Computed values

r²SCAN gives a disordered solid solution of Zn₀.₂₅Co₀.₇₅Pt (P4/mmm) a formation energy per atom of -0.24 eV atom⁻¹.

r²SCAN predicts that Sr2CuFeO3S (P4/nmm) has a formation energy per atom of -2.11 eV atom⁻¹.

r²SCAN gives CuP₂O₆ (copper metaphosphate) (C2/c) a formation energy per atom of -1.97 eV atom⁻¹.

r2SCAN+rVV10 gives a disordered solid solution of AlP₀.₇₄₅Sb₀.₂₅₅ (F-43m) a formation energy per atom of -0.56 eV atom⁻¹.

r2SCAN+U gives Ag₂CoF₆ (P4₂/mnm) a formation energy per atom of -1.66 eV atom⁻¹.

r²SCAN gives C₄OZr₅ (R-3m) a formation energy per atom of -1.39 eV atom⁻¹.

r2SCAN+rVV10 gives AlBaCaPt (R3m) a formation energy per atom of -0.65 eV atom⁻¹.

r²SCAN predicts that a disordered solid solution of IrSc₀.₅Al₀.₅ (Pm-3m) has a formation energy per atom of -1.06 eV atom⁻¹.

r2SCAN+U gives a disordered solid solution of Sr₃V₀.₂₅Ti₁.₇₅O₇ (I4/mmm) a formation energy per atom of -3.36 eV atom⁻¹.

r2SCAN+rVV10 gives a random alloy of Pb0.625Fe0.375S (Fm-3m) (remark: The cell didn't keep the structure that is given, since its atoms moved up to 1.3 Å from their sites and it was strained by 6%, so its values are those of a distorted form) a formation energy per atom of -0.48 eV atom⁻¹.

r²SCAN gives a random alloy of Ni0.5Pd0.5Ge (Pnma) a formation energy per atom of -0.31 eV atom⁻¹.

r2SCAN+U predicts that a disordered solid solution of CaSc₀.₇₅V₁.₂₅O₄ (P2₁/c) has a formation energy per atom of -3.16 eV atom⁻¹.